Calculated properties

* RbAlTi3O8 (space group Cm): r²SCAN shifted to the HSE06 gap photon energy at which the direct absorption coefficient reaches 1 μm⁻¹ 4.33 eV, calculated onset energy in excess of the band gap E_g 0.08 eV, photon energy at which the direct absorption coefficient reaches 10 μm⁻¹ 4.65 eV, α_direct at λ = 589 nm 0.00 per μm, ideal solar cell efficiency η (thickness L = 0.5 μm, direct absorption) 0.0 %
* C9H6O4 (space group P21/c, #14): r²SCAN+rVV10 shifted to the HSE06 gap photon energy at which the direct absorption coefficient reaches 1 μm⁻¹ 3.84 eV, calculated onset energy in excess of the band gap E_g 0.11 eV, photon energy at which the direct absorption coefficient reaches 10 μm⁻¹ 4.12 eV, α_direct at λ = 589 nm 0.00 per μm, ideal solar cell efficiency η (thickness L = 0.5 μm, direct absorption) 0.2 %
* Ca2MgNpN4 (space group I4/mmm): r²SCAN shifted to the HSE06 gap photon energy at which the direct absorption coefficient reaches 1 μm⁻¹ 3.44 eV, calculated onset energy in excess of the band gap E_g 0.51 eV, photon energy at which the direct absorption coefficient reaches 10 μm⁻¹ 3.55 eV, α_direct at λ = 589 nm 0.00 per μm, ideal solar cell efficiency η (thickness L = 0.5 μm, direct absorption) 1.7 %
* Cu2As2O7 (space group C2/m): r²SCAN shifted to the HSE06 gap photon energy at which the direct absorption coefficient reaches 1 μm⁻¹ 3.68 eV, calculated onset energy in excess of the band gap E_g 0.30 eV, photon energy at which the direct absorption coefficient reaches 10 μm⁻¹ 3.75 eV, α_direct at λ = 589 nm 0.00 per μm, ideal solar cell efficiency η (thickness L = 0.5 μm, direct absorption) 0.6 %
* Pb2OF2 (space group P42/nmc, #137): r²SCAN shifted to the HSE06 gap photon energy at which the direct absorption coefficient reaches 1 μm⁻¹ 4.09 eV, calculated onset energy in excess of the band gap E_g 0.25 eV, photon energy at which the direct absorption coefficient reaches 10 μm⁻¹ 4.45 eV, α_direct at λ = 589 nm 0.00 per μm, ideal solar cell efficiency η (thickness L = 0.5 μm, direct absorption) 0.0 %
* C26H20Mn2N4O12P2 (space group P-1): r²SCAN+rVV10 shifted to the HSE06 gap photon energy at which the direct absorption coefficient reaches 1 μm⁻¹ 4.31 eV, calculated onset energy in excess of the band gap E_g 1.43 eV, photon energy at which the direct absorption coefficient reaches 10 μm⁻¹ 4.75 eV, α_direct at λ = 589 nm 0.00 per μm, ideal solar cell efficiency η (thickness L = 0.5 μm, direct absorption) 1.5 %
* C2H5ClN6PbS (space group P21/c, #14): r²SCAN shifted to the HSE06 gap+SOC photon energy at which the direct absorption coefficient reaches 1 μm⁻¹ 3.79 eV, calculated onset energy in excess of the band gap E_g 0.00 eV, photon energy at which the direct absorption coefficient reaches 10 μm⁻¹ 3.95 eV, α_direct at λ = 589 nm 0.00 per μm, ideal solar cell efficiency η (thickness L = 0.5 μm, direct absorption) 0.3 %
* Ac3LiB2O8 (space group P-3m1, #164): r²SCAN shifted to the HSE06 gap photon energy at which the direct absorption coefficient reaches 1 μm⁻¹ 6.12 eV, calculated onset energy in excess of the band gap E_g 0.26 eV, photon energy at which the direct absorption coefficient reaches 10 μm⁻¹ 6.84 eV, α_direct at λ = 589 nm 0.00 per μm, ideal solar cell efficiency η (thickness L = 0.5 μm, direct absorption) 0.0 %
* C7H8BNO2 (space group P212121, #19): r²SCAN+rVV10 shifted to the HSE06 gap photon energy at which the direct absorption coefficient reaches 1 μm⁻¹ 4.71 eV, calculated onset energy in excess of the band gap E_g 0.04 eV, photon energy at which the direct absorption coefficient reaches 10 μm⁻¹ 5.66 eV, α_direct at λ = 589 nm 0.00 per μm, ideal solar cell efficiency η (thickness L = 0.5 μm, direct absorption) 0.0 %
* Tl2GeBr2F2 (space group I4/mmm): r²SCAN shifted to the HSE06 gap photon energy at which the direct absorption coefficient reaches 1 μm⁻¹ 3.43 eV, calculated onset energy in excess of the band gap E_g 0.27 eV, photon energy at which the direct absorption coefficient reaches 10 μm⁻¹ 3.59 eV, α_direct at λ = 589 nm 0.00 per μm, ideal solar cell efficiency η (thickness L = 0.5 μm, direct absorption) 1.4 %
* C8H8FNO2 (space group P21/c, #14): r²SCAN+rVV10 shifted to the HSE06 gap photon energy at which the direct absorption coefficient reaches 1 μm⁻¹ 5.11 eV, calculated onset energy in excess of the band gap E_g 0.16 eV, photon energy at which the direct absorption coefficient reaches 10 μm⁻¹ 5.16 eV, α_direct at λ = 589 nm 0.00 per μm, ideal solar cell efficiency η (thickness L = 0.5 μm, direct absorption) 0.0 %
* Ca2CN2Cl2 (space group C2/m, #12): r²SCAN shifted to the HSE06 gap photon energy at which the direct absorption coefficient reaches 1 μm⁻¹ 6.16 eV, calculated onset energy in excess of the band gap E_g 0.16 eV, photon energy at which the direct absorption coefficient reaches 10 μm⁻¹ 6.21 eV, α_direct at λ = 589 nm 0.00 per μm, ideal solar cell efficiency η (thickness L = 0.5 μm, direct absorption) 0.0 %